Calculations on a neutral Ga-on-vanadium antisite in full-Heusler VRu2Ga (32-atom cell, from the pure elements) with PET-MAD-S 1.6 (machine-learned potential) yield a formation energy of 0.78 eV.

Calculations on rhombohedral ScIr2Ga4(0001) (R-3m, rhombohedral) (13.8 Å film) with TASK yield a calculated band gap of 0.00 eV.